MgCo6Ge6 [P-62m] was studied in DFT-r2SCAN, where its shear modulus G equals 100 GPa and its E equals 252 GPa. Pb2Sb2O7 [Ima2] was studied in DFT-r2SCAN, where its shear modulus G equals 73 GPa and its E equals 185 GPa. the potassium mercury chloride K2HgCl4 [Pbam] was studied in r²SCAN+rVV10, where its shear modulus G equals 10 GPa and its E equals 26 GPa. FeBeSiO4 [R3] was studied in r²SCAN+U, where its shear modulus G equals 51 GPa and its E equals 139 GPa. In2Ge3SiS2 [P3m1] was studied in r²SCAN+rVV10, where its shear modulus G equals 27 GPa and its E equals 68 GPa. the vanadium fluoride VF2 [P42/mnm] was studied in DFT-r2SCAN, where its shear modulus G equals 28 GPa and its E equals 77 GPa. Within DFT-r2SCAN, CaBeAlSiSb [P3m1] is found to have a shear modulus G of 34 GPa and an E of 87 GPa. 1T-TaSe2 [P-3m1] was studied in DFT (LDA), where its shear modulus G equals 37 GPa and its E equals 89 GPa. Within DFT-r2SCAN, SrGe2As2 [R-3m] is found to have a shear modulus G of 39 GPa and an E of 93 GPa. Rb3C6F2 [R-3m] was studied in DFT-r2SCAN, where its shear modulus G equals 37 GPa and its E equals 94 GPa. Within DFT-r2SCAN, Li2Zr3N4 [P63/mmc] is found to have a shear modulus G of 145 GPa and an E of 345 GPa. Within DFT-r2SCAN, the cobalt chromium oxide CoCrO3 [R-3] is found to have a shear modulus G of 138 GPa and an E of 349 GPa. ordered Sn0.5Ge0.5Se2 [P4122] was studied in DFT-r2SCAN, where its shear modulus G equals 26 GPa and its E equals 64 GPa. the scandium titanium oxide Sc11TiO16 [I4/mmm] was studied in DFT-r2SCAN, where its shear modulus G equals 122 GPa and its E equals 304 GPa. Within DFT-r2SCAN, Mg2InGa4 [Imm2] is found to have a shear modulus G of 30 GPa and an E of 77 GPa. Within DFT-r2SCAN, rock-salt CaO [Fm-3m] is found to have a shear modulus G of 82 GPa and an E of 200 GPa. Measurements on it find a shear modulus of 81.2 GPa (lime, 298 K) and a Young's modulus of 181 GPa (polycrystal, 273 K). ordered Mg0.5Zn3.5PdO5 [P-4m2] was studied in DFT-r2SCAN, where its shear modulus G equals 38 GPa and its E equals 104 GPa. the titanium tantalum oxide TiTa2O3 [P4/mmm] was studied in r²SCAN+U, where its shear modulus G equals 158 GPa and its E equals 396 GPa. NbNi2Zn [Pmmn] was studied in DFT-r2SCAN, where its shear modulus G equals 44 GPa and its E equals 123 GPa. Within DFT-r2SCAN, ordered AgBe3Ga0.5Al0.5O5 [P-3m1] is found to have a shear modulus G of 80 GPa and an E of 213 GPa. Mg2TlSbO6 [R3] was studied in r²SCAN+rVV10, where its shear modulus G equals 78 GPa and its E equals 200 GPa. Within DFT-r2SCAN, the Y-Mn-Ga compound YMnGa [Pnma] is found to have a shear modulus G of 50 GPa and an E of 123 GPa. Within DFT-r2SCAN, the zinc scandium nitride ZnSc9N10 [P4/m] is found to have a shear modulus G of 141 GPa and an E of 344 GPa. InGeS [R-3m] was studied in r²SCAN+rVV10, where its shear modulus G equals 23 GPa and its E equals 57 GPa.